Computed values

According to PBEsol on HSE06 geometries, Pd on Si's site in 4H-SiC [P63mc] (4H polytype, charge +1, spin 1/2, on the hexagonal site of Si, about C3v symmetry, nucleus: Pd with 4 C at 2.02 to 2.09 Å, part of the defect, 2.09 Å from the atom with the most spin) (remark: transition-metal guests' couplings missed their lab check; the orbital term is left out, and may be large) has an axial term (A∥ − a)/2 of the hyperfine interaction with the palladium-105 nucleus of -28.9 MHz.